DFT results

When Pt5Si4 [P21/m] (temperature: 300) is calculated with Boltzmann equation in r2SCAN (remark: without scattering by electrons; metallic, and in good metals electrons carry most of the heat; the lattice part leaves out scattering by electrons, so may be too high), the orientation-averaged phonon thermal conductivity at 300 K from r²SCAN Boltzmann transport calculations is 2.72 W m-1 K-1, the lowest principal lattice thermal conductivity at 300 K from the phonon Boltzmann equation with r2SCAN force constants is 2.08 W m-1 K-1 and the ratio of κL in the most conductive direction to that in the least conductive at 300 K (Boltzmann transport, r²SCAN) is 1.55.
We ran Boltzmann equation in r2SCAN+rVV10 on Na2AgSb [#63] (temperature: 300) and found that its orientation-averaged phonon thermal conductivity at 300 K from r²SCAN Boltzmann transport calculations is 1.40 W m-1 K-1, its lowest principal lattice thermal conductivity at 300 K from the phonon Boltzmann equation with r2SCAN force constants is 1.13 W m-1 K-1, its ratio of κL in the most conductive direction to that in the least conductive at 300 K (Boltzmann transport, r²SCAN) is 1.66, its average phonon broadening relative to mode frequency at 300 K from the BTE with the r2SCAN functional is 3.79 % and its coherence fraction κC/(κP + κC) at 300 K from r2SCAN BTE calculations is 8.34 %.